Computed values

With PBEsol, we obtain for Sc4AsPSe2 in P2/m a cell volume per atom of 19.3 Å3/atom.

With PBEsol, we obtain for Nb$_{4}$Au in C2/m a cell volume per atom of 17.3 Å3/atom.